At the r2SCAN+rVV10 level, an isolated slab with 6 metal-atom layers built from bulk P21/c HfO2 in the (-111) orientation (2 H2O per face per 44 Å² cell, 2 Gd_Hf and 1 O vacancy, second-layer cation dopants) (remark: not checked against measurements) shows a mean change on doping in the bond vectors of cation layer 1 (counted from the face near the dopants) of 0.49 Å, a mean change on doping in the bond vectors of cation layer 2 (counted from the face near the dopants) of 0.48 Å, a mean change on doping in the bond vectors of cation layer 3 (counted from the face near the dopants) of 0.19 Å, a mean change on doping in the bond vectors of cation layer 4 (counted from the face near the dopants) of 0.09 Å, a mean change on doping in the bond vectors of cation layer 5 (counted from the face near the dopants) of 0.04 Å and a mean change on doping in the bond vectors of cation layer 6 (counted from the face near the dopants) of 0.03 Å.
According to r2SCAN+rVV10, an isolated slab with 6 metal-atom layers built from bulk P21/c Hf0.5Zr0.5O2 in the (-111) orientation (Hf and Zr in alternate planes, with 2 H2O taken up on each face, doped with 2 Y for Hf and 1 O vacancy per 44 Å² cell, dopants in the middle layers) (remark: not checked against measurements; sensitive to the arrangement of H) has a mean change on doping in the bond vectors of cation layer 1 (counted from the face with the higher vacuum level before doping) of 0.07 Å, a mean change on doping in the bond vectors of cation layer 2 (counted from the face with the higher vacuum level before doping) of 0.13 Å, a mean change on doping in the bond vectors of cation layer 3 (counted from the face with the higher vacuum level before doping) of 0.34 Å, a mean change on doping in the bond vectors of cation layer 4 (counted from the face with the higher vacuum level before doping) of 0.27 Å, a mean change on doping in the bond vectors of cation layer 5 (counted from the face with the higher vacuum level before doping) of 0.03 Å and a mean change on doping in the bond vectors of cation layer 6 (counted from the face with the higher vacuum level before doping) of 0.01 Å.
According to r2SCAN+rVV10, a free-standing (101) film of 6 cation layers cut from tetragonal (P42/nmc) Hf0.5Zr0.5O2 (indexed on a 3.6 × 3.6 × 5.2 Å cell, Hf and Zr in alternate planes, bare, doped with 1 Zn for Hf and 1 O vacancy per 45 Å² cell, dopants in the middle layers) (remark: not checked against measurements; the doped film is only metastable) has a mean change on doping in the bond vectors of cation layer 1 (counted from the surface, mean of both faces) of 0.20 Å, a mean change on doping in the bond vectors of cation layer 2 (counted from the surface, mean of both faces) of 0.27 Å and a mean change on doping in the bond vectors of cation layer 3 (counted from the surface, mean of both faces) of 0.23 Å.
According to r2SCAN+rVV10, a free-standing (001) film of 6 cation layers cut from polar orthorhombic (Pca21) HfO2 (polar axis c, 1×2 cell, with 2 × (OH⁻ added on the positive face and H⁺ added on the negative face), doped with 2 In for Hf and 1 O vacancy per 52 Å² cell, dopants in the middle layers) (remark: not checked against measurements) has a mean change on doping in the bond vectors of cation layer 1 (counted from the polarization's positive face) of 0.02 Å, a mean change on doping in the bond vectors of cation layer 2 (counted from the polarization's positive face) of 0.04 Å, a mean change on doping in the bond vectors of cation layer 3 (counted from the polarization's positive face) of 0.16 Å, a mean change on doping in the bond vectors of cation layer 4 (counted from the polarization's positive face) of 0.31 Å, a mean change on doping in the bond vectors of cation layer 5 (counted from the polarization's positive face) of 0.52 Å and a mean change on doping in the bond vectors of cation layer 6 (counted from the polarization's positive face) of 0.49 Å.
At the r2SCAN+rVV10 level, an isolated slab with 6 metal-atom layers built from bulk P21/c HfO2 in the (-111) orientation (unpassivated, 44 Å² cell containing 2 Dy_Hf and 1 oxygen vacancy, dopants in the second cation layer from the surface) (remark: not checked against measurements; includes a move of the O vacancy to the surface) shows a mean change on doping in the bond vectors of cation layer 1 (counted from the face near the dopants) of 0.80 Å, a mean change on doping in the bond vectors of cation layer 2 (counted from the face near the dopants) of 0.48 Å, a mean change on doping in the bond vectors of cation layer 3 (counted from the face near the dopants) of 0.23 Å, a mean change on doping in the bond vectors of cation layer 4 (counted from the face near the dopants) of 0.12 Å, a mean change on doping in the bond vectors of cation layer 5 (counted from the face near the dopants) of 0.06 Å and a mean change on doping in the bond vectors of cation layer 6 (counted from the face near the dopants) of 0.04 Å.
At the r2SCAN+rVV10 level, a substrate-free HfO2 film 6 cation layers thick, cut parallel to the (101) plane of the tetragonal P42/nmc crystal (indexed on a 3.6 × 3.6 × 5.2 Å cell, with 2 H2O taken up on each face, doped with 2 N for O and 1 O vacancy per 45 Å² cell, dopants in the second cation layer at the face with the lower vacuum level before doping) (remark: not checked against measurements; includes the doped film's leaving its phase; sensitive to the arrangement of H) shows a mean change on doping in the bond vectors of cation layer 1 (counted from the face with the higher vacuum level before doping) of 0.09 Å, a mean change on doping in the bond vectors of cation layer 2 (counted from the face with the higher vacuum level before doping) of 0.23 Å, a mean change on doping in the bond vectors of cation layer 3 (counted from the face with the higher vacuum level before doping) of 0.42 Å, a mean change on doping in the bond vectors of cation layer 4 (counted from the face with the higher vacuum level before doping) of 0.57 Å, a mean change on doping in the bond vectors of cation layer 5 (counted from the face with the higher vacuum level before doping) of 0.51 Å and a mean change on doping in the bond vectors of cation layer 6 (counted from the face with the higher vacuum level before doping) of 0.12 Å.
At the r2SCAN+rVV10 level, an isolated slab with 6 metal-atom layers built from bulk P21/c Hf0.5Zr0.5O2 in the (001) orientation (layer-ordered Hf/Zr, (2×1) surface cell, no adsorbates, 1 Ba on Hf sites with 1 O vacancy per 53 Å² cell, dopants in the first cation layer on the face with the lower pre-doping vacuum level) (remark: not checked against measurements; includes a lasting rearrangement of the host) shows a mean change on doping in the bond vectors of cation layer 1 (counted from the face with the higher vacuum level before doping) of 0.01 Å, a mean change on doping in the bond vectors of cation layer 2 (counted from the face with the higher vacuum level before doping) of 0.02 Å, a mean change on doping in the bond vectors of cation layer 3 (counted from the face with the higher vacuum level before doping) of 0.03 Å, a mean change on doping in the bond vectors of cation layer 4 (counted from the face with the higher vacuum level before doping) of 0.06 Å, a mean change on doping in the bond vectors of cation layer 5 (counted from the face with the higher vacuum level before doping) of 0.18 Å and a mean change on doping in the bond vectors of cation layer 6 (counted from the face with the higher vacuum level before doping) of 0.73 Å.
According to r2SCAN+rVV10, a substrate-free Hf0.5Zr0.5O2 film 6 cation layers thick, cut parallel to the (101) plane of the tetragonal P42/nmc crystal (3.6 × 3.6 × 5.2 Å indexing cell, Hf,Zr alternating planes, bare, 2 Lu_Hf with 1 V_O per 45 Å² cell, surface-cation-layer dopants) (remark: not checked against measurements; the doped film is only metastable) has a mean change on doping in the bond vectors of cation layer 1 (counted from the face near the dopants) of 0.46 Å, a mean change on doping in the bond vectors of cation layer 2 (counted from the face near the dopants) of 0.25 Å, a mean change on doping in the bond vectors of cation layer 3 (counted from the face near the dopants) of 0.08 Å, a mean change on doping in the bond vectors of cation layer 4 (counted from the face near the dopants) of 0.02 Å, a mean change on doping in the bond vectors of cation layer 5 (counted from the face near the dopants) of 0.01 Å and a mean change on doping in the bond vectors of cation layer 6 (counted from the face near the dopants) of 0.01 Å.
At the r2SCAN+rVV10 level, an isolated slab with 6 metal-atom layers built from bulk P21/c HfO2 in the (-111) orientation (unpassivated, 44 Å² cell containing 2 Sc_Hf and 1 oxygen vacancy, dopants in the second cation layer from the surface) (remark: not checked against measurements; includes a move of the O vacancy to the surface) shows a mean change on doping in the bond vectors of cation layer 1 (counted from the face near the dopants) of 0.82 Å, a mean change on doping in the bond vectors of cation layer 2 (counted from the face near the dopants) of 0.34 Å, a mean change on doping in the bond vectors of cation layer 3 (counted from the face near the dopants) of 0.15 Å, a mean change on doping in the bond vectors of cation layer 4 (counted from the face near the dopants) of 0.08 Å, a mean change on doping in the bond vectors of cation layer 5 (counted from the face near the dopants) of 0.04 Å and a mean change on doping in the bond vectors of cation layer 6 (counted from the face near the dopants) of 0.03 Å.
At the r2SCAN+rVV10 level, a free-standing (10-10) film of 6 cation layers cut from wurtzite (P63mc) GaN (2×1 cell, bare, doped with 1 Sc for Ga per 33 Å² cell, dopants in the second cation layer) (remark: not checked against measurements) shows a mean change on doping in the bond vectors of cation layer 1 (counted from the face near the dopants) of 0.09 Å, a mean change on doping in the bond vectors of cation layer 2 (counted from the face near the dopants) of 0.08 Å, a mean change on doping in the bond vectors of cation layer 3 (counted from the face near the dopants) of 0.02 Å, a mean change on doping in the bond vectors of cation layer 4 (counted from the face near the dopants) of 0.01 Å, a mean change on doping in the bond vectors of cation layer 5 (counted from the face near the dopants) of 0.00 Å and a mean change on doping in the bond vectors of cation layer 6 (counted from the face near the dopants) of 0.00 Å.
According to r2SCAN+rVV10, a free-standing (101) film of 6 cation layers cut from anatase (I41/amd) TiO2 (2×1 cell, bare, doped with 2 Gd for Ti and 1 O vacancy per 39 Å² cell, dopants in the outermost cation layer) (remark: not checked against measurements) has a mean change on doping in the bond vectors of cation layer 1 (counted from the face near the dopants) of 0.88 Å, a mean change on doping in the bond vectors of cation layer 2 (counted from the face near the dopants) of 0.16 Å, a mean change on doping in the bond vectors of cation layer 3 (counted from the face near the dopants) of 0.06 Å, a mean change on doping in the bond vectors of cation layer 4 (counted from the face near the dopants) of 0.03 Å, a mean change on doping in the bond vectors of cation layer 5 (counted from the face near the dopants) of 0.01 Å and a mean change on doping in the bond vectors of cation layer 6 (counted from the face near the dopants) of 0.01 Å.
According to r2SCAN+rVV10, a free-standing (001) slab of antipolar orthorhombic (Pbca) HfO2 with 6 cation layers (bare surfaces, (hkl) referred to 10.0 × 5.2 × 5.0 Å, 1 Ti-for-Hf substitution per 52 Å² cell, dopants in the second cation layer) (remark: not checked against measurements) has a mean change on doping in the bond vectors of cation layer 1 (counted from the face near the dopants) of 0.08 Å, a mean change on doping in the bond vectors of cation layer 2 (counted from the face near the dopants) of 0.10 Å, a mean change on doping in the bond vectors of cation layer 3 (counted from the face near the dopants) of 0.05 Å, a mean change on doping in the bond vectors of cation layer 4 (counted from the face near the dopants) of 0.02 Å, a mean change on doping in the bond vectors of cation layer 5 (counted from the face near the dopants) of 0.01 Å and a mean change on doping in the bond vectors of cation layer 6 (counted from the face near the dopants) of 0.01 Å.
At the r2SCAN+rVV10 level, a free-standing (111) film of 6 cation layers cut from polar orthorhombic (Pca21) Hf0.5Zr0.5O2 (polar axis c, Hf and Zr in alternate planes, with 1 × (OH⁻ added on the positive face and H⁺ added on the negative face), doped with 1 Si for Hf per 45 Å² cell, dopants in the middle layers) (remark: not checked against measurements) shows a mean change on doping in the bond vectors of cation layer 1 (counted from the polarization's positive face) of 0.01 Å, a mean change on doping in the bond vectors of cation layer 2 (counted from the polarization's positive face) of 0.03 Å, a mean change on doping in the bond vectors of cation layer 3 (counted from the polarization's positive face) of 0.11 Å, a mean change on doping in the bond vectors of cation layer 4 (counted from the polarization's positive face) of 0.33 Å, a mean change on doping in the bond vectors of cation layer 5 (counted from the polarization's positive face) of 0.16 Å and a mean change on doping in the bond vectors of cation layer 6 (counted from the polarization's positive face) of 0.04 Å.